Simulation summary

Q: What does LC-ωPBE-D3(BJ)/SMD//B3LYP-D4 with no outer waters give for the aqueous conversion of [Ti(C2O4)2(H2O)3] (pentagonal bipyramidal, singlet, ligand bound by 4 carboxyl O) to [TiO(C2HO4)2(H2O)2] (pentagonal bipyramidal, singlet, ligand bound by 4 carboxyl O, protonated at carboxyl O ×2) (balanced by liquid water; ligand, in any protonation state: oxalate) (remark: not checked against measurements)?
A: The standard Gibbs energy change at 25 °C is -1.2 kJ/mol.

Task: estimate the HSE06 ΔSCF on r2SCAN+rVV10 geometries result for a P atom (bonded to 3 H, and to Hf of the surface) of intact adsorbed PH3 on non-crystalline HfO2 carrying 6.7 fluorine atoms per nm² of surface (surface coverage 0.84 nm⁻²) (remark: its lab check passed, but had no case like this; one small patch, and a learned potential made the glass; the surface is metastable, as it has a lower form; a bond of the surface opens).
Answer: core-level P 2p3/2 binding energy (from the vacuum level of the adsorbate-free surface, calibrated to one measured line) 137.34 eV

Task: estimate the HSE06 ΔSCF on r2SCAN geometries result for a Ga atom (neighbours O at 1.88, 1.89 and 1.93 Å; H at 1.53 Å; nearest metal Ga at 2.87 Å; 1.53 Å from the defect) at an O vacancy holding one H (charge -1; as H on metal; the missing O was bonded to 3 Ga; nearest metals Ga at 1.7 Å, Ga at 1.7 Å, Ga at 1.7 Å, Ga at 3.5 Å and Ga at 3.7 Å) in amorphous mixed oxide of indium, gallium and zinc in the atomic proportions 1:4:1 (remark: not checked against measurements; a learned potential made the glass; metals trap two of the electrons, and in HSE06 such forms are almost never as stable as charge +1; without the cell's charged background, about 0.2 eV higher per unit of positive charge).
Answer: core-level Ga 2p binding-energy shift (relative to its element's mean in the defect-free film) -0.75 eV

Task: estimate the binary-encounter-Bethe (BEB) theory on G0W0 levels//ωB97X-D3(BJ) result for gaseous MoF5(SH) (name: pentafluoro(sulfanyl)molybdenum) (remark: not checked against measurements).
Answer: total electron-impact ionization cross section at 100 eV 13.5 Å², total electron-impact ionization cross section at 200 eV 12.0 Å², total electron-impact ionization cross section at 500 eV 7.74 Å² and total electron-impact ionization cross section at 1000 eV 4.88 Å²

Q: What does LAK on r2SCAN geometries give for an O atom (bonded to 4 In at 2.12 to 2.43 Å) in amorphous ternary oxide containing indium and zinc in a mole ratio of 5 to 1 (quenched structure 4, no defects) (remark: such values missed their lab check; a learned potential made the glass)?
A: The quadrupole coupling C_Q of ¹⁷O is 1.41 MHz.

Task: estimate the PBEsol result for the band of the rock of CH3 bonded to C (mixed with the C-C stretch of CH3 bonded to C; the 3rd highest in wavenumber of 8 such; 2 modes per cell) at the reacting site after the step SiH3(NiPr2) → SiH3* + NiPr2* on pristine Mo(110) (1.1 nm² surface cell) (remark: not checked against measurements; the product may have lower forms).
Answer: infrared intensity (per cell, field normal to the surface) 0.1 km/mol

Task: estimate the r2SCAN result for (Na, Y)-codoped w-ZnO with Na on 16.7% and Y on 16.7% of cation sites (fully relaxed, single Zn32Na8Y8O48 SQS) (remark: the same calculation in r2SCAN+rVV10 missed its lab check; the cell is held, and may deform if free).
Answer: optical permittivity perpendicular to c 3.88 and optical permittivity along c 3.91

Task: estimate the PBEsol result for the band of the bend of OH bonded to Mo and Si (the higher in wavenumber of 2 such; one mode per cell) at the reacting site after the step O-H* + MoO2Cl2 → O-MoO2Cl* + HCl on 4H-SiC(0001), with one OH on each top Si atom (1.0 nm² cell) (remark: not checked against measurements; an idealized termination; the product may have lower forms).
Answer: infrared intensity (per cell, field normal to the surface) 200 km/mol

Q: What does HSE06 on r2SCAN geometries give for 3C-SiC (F-43m) with Tl on 6.25% of the C sites (3.0×10²¹ cm⁻³) (periodic array of neutral dopants, at the undoped r2SCAN lattice, no spin-orbit coupling) (remark: not checked against measurements; the valence band edge is ill-defined)?
A: The shift on doping of the lowest level into which the valence band edge splits is -0.571 eV, the spectral weight of the lowest level into which the valence band edge splits is 69 %, the shift on doping of the second-lowest level into which the valence band edge splits is 2.287 eV and the spectral weight of the second-lowest level into which the valence band edge splits is 22 %.

Task: estimate the PBEsol on rescaled r2SCAN geometries result for O trapped at a vacancy of N in WN (Pm-3m) (O next to 4 W) (remark: not checked against measurements; the lowest interstitial has a host atom off its site, which may take a high barrier to reach; in the undisturbed crystal it would dissolve less, bind to vacancies much more strongly and perhaps move faster).
Answer: binding energy of interstitial O to the vacancy (positive if they attract, without zero-point energy) 3.31 eV and binding energy of interstitial O to the vacancy (positive if they attract, with zero-point energy from r2SCAN) 3.31 eV

Task: estimate the CCSD(T)//ωB97X-D3(BJ) result for the gas-phase dissociative electron attachment e⁻ + SiCl2(OtBu) → SiCl2⁻ + OtBu (remark: not checked against measurements).
Answer: thermochemical threshold energy at 0 K 2.01 eV

Q: What does rev-vdW-DF2 give for the band of the Si-H stretch of SiH bonded to two Cl and Ge (one mode per cell) at the reacting site after the step SiH2Cl2(g) → SiHCl2* + H* (at the two atoms of one dimer (bare Ge and bare Ge)) on clean Ge(001)-(2×1) surface (2.6 nm² surface cell) (remark: not checked against measurements; the product may have lower forms)?
A: The infrared intensity (per cell, field normal to the surface) is 0.7 km/mol.

Q: What does r2SCAN on r2SCAN+rVV10 geometries give for one CO2 molecule in non-crystalline GeSe2 (deepest energy well in a single cell, centered 3.15 Å from the closest atom of the undisturbed matrix, with a closest contact of 3.34 Å between C and Se) (remark: not checked against measurements; a learned potential made the glass)?
A: The solution energy (from the free gas, negative if bound) is -0.09 eV.

Task: estimate the rev-vdW-DF2 result for the reaction RhCl(CO)2* → Rh(CO)2* + Cl* on Al/Rh-terminated RhAl(110) precovered with 3.0 CH3CH(CH2)CH3 per nm² (1.01 nm² cell).
Answer: Rh-Cl distance in the transition state (breaking bond) 2.99 Å, magnitude of the transition state's imaginary frequency (rigid slab) 33 cm-1, net Bader charge on the adsorbate in the transition state -1.49 e and zero-point correction to the forward barrier -0.03 eV

Q: What does HISS give for an N vacancy decorated with 2 H atoms in the interfacial region of Si3N4 on Si(001) (depth in a-Si3N4 = 3.7 Å, relative to interface 1) (remark: one site in one model; shallow levels aren't counted; the passivant doesn't stay bonded at the defect; the defect moves or rebonds away from this site)?
A: The stable charge with the Fermi level at the VBM of Si is 1 e and the stable charge with the Fermi level at the CBM of Si is -1 e.

Q: What does PBE0-D3(BJ)/SMD//B3LYP-D4 give for hydrolysis of the Ge–O bond in the GeO2 cluster model Ge(OH)3-OGe(OH)3 by H2O in aqueous solution (4 additional explicit water molecules, pure water, associative mechanism) (remark: this method missed its lab check)?
A: The Gibbs energy barrier at 25 °C (largest rise from the reactants or any minimum reached first) is 48.3 kJ/mol and the log10 of the Eyring rate per bond in s⁻¹ (25 °C, in pure water) is 4.3.

Task: estimate the HSE06 result for O on N's site next to Ti on Al's site in wurtzite AlN (P63mc) (charge +1, spin 1/2, about Cs symmetry, nucleus: Al with 4 N at 1.88 to 1.89 Å, 3.23 Å from the atom with the most spin) (remark: the isotropic part lacks core polarization).
Answer: principal ²⁷Al hyperfine value (smallest in size) 17.0 MHz, principal ²⁷Al hyperfine value (middle in size) 17.7 MHz and principal ²⁷Al hyperfine value (largest in size) 21.5 MHz

Task: estimate the r2SCAN + harmonic transition-state theory result for a regular Si-O bond near the interface of an orthorhombic Hf0.5Zr0.5O2(100) film on amorphous SiO2 (0.6 Å into the amorphous SiO2 from interface 1, total charge 0, reaction: Si-O + HCl → Si-Cl + H-O) (remark: one path at one site in one model; only H's modes are counted, with one too many at the saddle; no tunnelling; not checked against measurements).
Answer: kinetic isotope effect on the forward rate, hydrogen over deuterium (at 125 °C) 0.5, kinetic isotope effect on the forward rate, hydrogen over deuterium (at 400 °C) 0.7, kinetic isotope effect on the reverse rate, hydrogen over deuterium (at 125 °C) 1.1 and kinetic isotope effect on the reverse rate, hydrogen over deuterium (at 400 °C) 1.1

Task: estimate the ωB97M-V/SMD//B3LYP-D4 result for the third intermediate in the aqueous cleavage of the Ge-O bond of Ge(OH)3-OSiH3 (a cluster model of SiGe's oxide) by water (6 further explicit waters, in pure water, associative path; at this point: adduct).
Answer: Ge-O Wiberg bond order (bond to the leaving group) 0.35, intrinsic atomic orbital charge on the central Ge 1.74 e and intrinsic atomic orbital charge on the leaving O -0.85 e

Task: estimate the r2SCAN result for B on N's site in BN (F-43m) (net spin 0 μB at charge +2 and 1 μB at charge +1) (remark: the spin is unsure; one charge would lose its carrier to a band; such energies were too low in their lab check).
Answer: vertical emission energy if radiative (electron capture at charge +2) 4.39 eV and vertical photoionization energy (hole release from charge +2) 0.60 eV

Task: estimate the TASK result for the Pt_Si–H complex near the Si(001)/Si4O5N2 interface (3.4 Å deep in Si, measured from interface 1) (remark: one site in one model; shallow levels aren't counted).
Answer: stable charge with the Fermi level at the VBM of Si 1 e and stable charge with the Fermi level at the CBM of Si -1 e

Task: estimate the PBEsol ΔSCF on r2SCAN+rVV10 geometries result for a surface Co atom (bonded to 7 Si, and to Cl of the adsorbate; 0.4 Å below the adsorbate-free surface's top heavy atom) beside intact adsorbed WOCl4 on uncovered (111) face of CoSi2 with a terminal silicon–cobalt–silicon trilayer (surface coverage 0.91 nm⁻²) (remark: its lab check passed, but had no case like this; partly dissociated, with a bond stretched by over 18%; its calibration, in a metal, may not carry over; at best metastable, as a reacted form is lower).
Answer: core-level Co 2p3/2 binding energy (from the Fermi level, calibrated to one measured line) 778.34 eV

Task: estimate the ωB97M-V/SMD//B3LYP-D4 result for aqueous Si–N bond breaking in Si(OH)2F–NHSiH3 (model cluster for silicon nitride) by the HO2⁻ ion without breaking its O–O bond (3 extra explicit H2O, [etchant] = 1 M, associative pathway) (remark: this method missed its lab check; the change with temperature is unreliable; ωB97M-V's Si-N barriers are far below those from measured etch rates).
Answer: Gibbs energy barrier at 80 °C (largest rise from the reactants or any minimum reached first) 38.6 kJ/mol and log10 of the Eyring rate per bond in s⁻¹ (80 °C, 1 mol/L of etchant) 7.2

Task: estimate the r2SCAN result for an O atom (bonded to 2 In and 1 Ga; 3.24 Å from the defect) at an O vacancy with one H 2.9 Å away (charge -1; as H on metal; the missing O was bonded to 2 In, 1 Ga and 1 Zn; the metals nearest to the vacant site are In at 1.4 Å, Ga at 1.7 Å, In at 2.5 Å, Zn at 2.5 Å and In at 3.6 Å) in amorphous In-Ga-Zn oxide (In:Ga:Zn = 3:1:1) (remark: such values missed their lab check; a learned potential made the glass; metals trap two of the electrons, and in HSE06 such forms are almost never as stable as charge +1).
Answer: quadrupole coupling C_Q of ¹⁷O 4.82 MHz and field-gradient asymmetry η 0.70